DFT results

Ni<sub>2</sub>AuSn [Fm-3m] | DFT (r2SCAN) | formation enthalpy -0.1 eV per atom
Li<sub>2</sub>CdSnGe<sub>2</sub> [R3m] | DFT (LDA) (remark: doubtful: it includes the strain energy of another functional's geometry) | formation enthalpy -0.2 eV per atom
W2PtGa5 [P4/mmm] | DFT (PBEsol) | formation enthalpy 0.1 eV per atom
MoCo [R-3m] | DFT (r2SCAN) (remark: not the ground state; doubtful) | formation enthalpy 0.3 eV per atom